At the N12 level, Fe7Pt [I4/mmm] shows a near-Fermi-level density of states (DOS, window half-width ≈ 0.2 eV) of 0.730 states/eV per atom, a spin polarisation in the vicinity of the Fermi level of -24.38 % and a maximum local spin moment of 2.572 Bohr magnetons.